Calculated properties

When Sr2Ni5Cu5 (Pmmm) is calculated with DFT-r2SCAN, the shortest Ni–Cu bond length is 2.44 angstrom, the minimum Cu–Cu interatomic distance is 2.50 angstrom and the shortest Sr–Cu bond length is 2.89 angstrom.
We ran r2SCAN+rVV10 on Hg3Te2S (Imm2) and found that its shortest Hg–S bond length is 2.54 angstrom and its shortest Hg–Te bond length is 2.81 angstrom.
When KLaMgBr6 (P-31c) is calculated with r2SCAN+rVV10, the shortest Mg–Br bond length is 2.69 angstrom, the shortest La–Br bond length is 2.94 angstrom and the shortest K–Br bond length is 3.23 angstrom.
When In2ClF (P2_1/m) is calculated with r2SCAN+rVV10, the shortest In–F bond length is 2.37 angstrom and the shortest In–Cl bond length is 2.78 angstrom.
We ran DFT-r2SCAN on Cu5Al (Amm2) and found that its minimum Cu–Cu interatomic distance is 2.52 angstrom and its shortest Cu–Al bond length is 2.55 angstrom.
When Fe15O16 (C2/m) is calculated with r2SCAN+U, the shortest Fe–O bond length is 1.88 angstrom.
We ran DFT-r2SCAN on Ni6SbTe2 (I4mm) and found that its shortest Ni–Te bond length is 2.48 angstrom, its minimum Ni–Ni interatomic distance is 2.58 angstrom and its shortest Ni–Sb bond length is 2.58 angstrom.
When Ti3RuSe6 (R-3) is calculated with DFT-r2SCAN, the shortest Ru–Se bond length is 2.52 angstrom and the shortest Ti–Se bond length is 2.56 angstrom.
We ran r2SCAN+U on ZnNiGeO4 (Cmcm) and found that its shortest Ge–O bond length is 1.74 angstrom, its shortest Zn–O bond length is 1.90 angstrom and its shortest Ni–O bond length is 2.04 angstrom.
We ran DFT-r2SCAN on TaV3Ga2 (C2/m) and found that its minimum V–V interatomic distance is 2.52 angstrom, its shortest V–Ga bond length is 2.56 angstrom and its shortest Ta–V bond length is 2.63 angstrom.
When HfMnAs (P2_1/m) is calculated with DFT-r2SCAN, the shortest Mn–As bond length is 2.48 angstrom and the shortest Hf–As bond length is 2.73 angstrom.
When Hg (Cmmm) is calculated with DFT-r2SCAN, the minimum Hg–Hg interatomic distance is 2.97 angstrom.
We ran DFT-r2SCAN on Pt2TiIn (Pmmn) and found that its shortest Pt–Ti bond length is 2.75 angstrom and its shortest Pt–In bond length is 2.81 angstrom.
When V5GaSi2 (I4/mcm) is calculated with DFT-r2SCAN, the minimum Ga–Ga interatomic distance is 2.38 angstrom, the minimum V–V interatomic distance is 2.38 angstrom and the shortest V–Si bond length is 2.49 angstrom.
When Cu3Sn4 (C2/m) is calculated with DFT-r2SCAN, the shortest Cu–Sn bond length is 2.65 angstrom and the minimum Cu–Cu interatomic distance is 2.68 angstrom.
We ran DFT-r2SCAN on Sc5In6 (Immm) and found that its shortest Sc–In bond length is 2.98 angstrom and its minimum In–In interatomic distance is 3.00 angstrom.